At the DFT-r2SCAN level, SmTiGe (I4/mmm) (spin polarisation off) shows a density ρ of 6.85 g/cm3 and a total density of states (TDOS) at E<sub>F</sub> of 1.383 per eV per atom. At the G0W0 with spin-orbit coupling level, MgCd7Zn8Se8S8 (P1) shows a theoretical VBM–CBM gap of 2.00 eV. According to DFT-r2SCAN, the (001) face of KPrPdO<sub>3</sub> (C2/m) (remark: 4f levels left out) has an ionization potential of 2.52 eV. According to DFT-r2SCAN, the (10-12) face of Co<sub>3</sub>Si<sub>2</sub> (P-3m1) (spin polarisation off) has a specific surface energy of 2.35 J/m2. At the DFT-r2SCAN level, InNbF6 (R-3) shows a density ρ of 3.51 g/cm3, a decomposition energy (negative if stable) of 24 meV/atom and an atomization energy per atom of 4.74 eV atom⁻¹. According to DFT-r2SCAN, Sc<sub>2</sub>Co<sub>3</sub>Si (P6<sub>3</sub>/mmc) has a magnetic moment of 0.00 μ_B/atom. According to DFT-r2SCAN, LuPb<sub>2</sub> (I4/mmm) has a density ρ of 11.68 g/cm3, a decomposition energy (negative if stable) of 164 meV/atom, an atomization energy per atom of 3.51 eV atom⁻¹ and a total density of states (TDOS) at E<sub>F</sub> of 0.86 per eV per atom. According to DFT-r2SCAN, the (114) surface of Pd4Au3Zn (I4/mmm) (remark: on (114), next to Pd, at a higher saddle than the lowest, with the bond at 1.79 Å) has a transition-state (TS) energy for H<sub>2</sub>S splitting at the r2SCAN level of -0.445 eV. According to r2SCAN+rVV10, Na<sub>3</sub>AlP<sub>2</sub> (Ibam) has a density ρ of 1.99 g/cm3, a decomposition energy (negative if stable) of -60 meV/atom and an atomization energy per atom of 3.03 eV atom⁻¹. In the lab, it shows a density of 1.94 g/cm³ (orthorhombic, X-ray density). At the DFT-r2SCAN level, Zr<sub>4</sub>MoZn<sub>3</sub> (Im-3m) shows an atomic volume of 18.5 Å³/atom. According to DFT-r2SCAN, the (014) face of YNbN<sub>2</sub> (Pnma) has a specific surface energy of 1.94 J/m2. At the DFT-r2SCAN level, the (211) surface of Ru16SnSi15 (Fm-3m) shows a work function Φ of 4.70 eV.